DFT results

amorphous SiO2 with 4.1 F per nm², etch step (*O)2SiF2 + HF(g) + H2O(g) → (*O)SiF3 + *OH + H2O(g) (HF breaking the Si-O back bond, with H2O as the proton's relay), at the Si that starts bonded to F at 1.56, F at 1.58, O at 1.60 and O at 1.61 Å, whose 1.61 Å bond breaks, 1.45 nm² cell by RPBE//r2SCAN+rVV10 (remark: not checked against measurements; one patch of a glass that a learned potential made; one site of one small amorphous model; the surface is metastable, as it has a lower form) => total adsorption energy of the two co-adsorbed reactants (negative for exothermic adsorption) -0.02 eV, overall reaction energy (isolated reactants to isolated products) -0.10 eV, reaction energy from separated reactants to adsorbed products -0.29 eV, desorption energy of the gas-phase product 0.19 eV
H-terminated Si(100)-(2×1), one H per dimer atom, etch step (*Si)2(*SiH)SiH + H2O(g) + H2O(g) → (*Si)2(*SiH)Si(OH) + H2(g) + H2O(g) (H2O replacing H, with a second H2O as the proton's relay), periodic surface cell, 1.18 nm² in area by ωB97M-V//r2SCAN+rVV10 with a CCSD(T) cluster correction (remark: not checked against measurements) => total adsorption energy of both molecules before reaction, negative if bound -0.65 eV, overall reaction energy, separated reactants to separated products -0.52 eV, reaction energy from the separated reactants to the adsorbed products, before desorption -1.02 eV, combined desorption energy of the two gas-phase products 0.50 eV
β-Si3N4(0001) with 6.0 F and 6.0 NH per nm², etch step (*N)2(*NH)SiF + HF(g) + H2O(g) → (*N)2SiF2···*NH2 + H2O(g) (HF adding across the Si-N back bond (to *NH), with H2O as the proton's relay), 1.50 nm² cell by HSE06-D3(BJ)//r2SCAN+rVV10 (remark: not checked against measurements) => total adsorption energy of the two co-adsorbed reactants (negative for exothermic adsorption) -0.91 eV, overall reaction energy (isolated reactants to isolated products) 0.32 eV, reaction energy from separated reactants to adsorbed products 0.06 eV, desorption energy of the gas-phase product 0.25 eV